DFT results

r²SCAN predicts that neutral antisite Hf on the Co sublattice (Hf_{Co}) in HfCoSi (Pnma, No. 62) (24-atom host supercell) has an average outward breathing displacement of the defect's nearest neighbours of 0.171 Å and a largest atomic shift in the host crystal of 0.218 Å.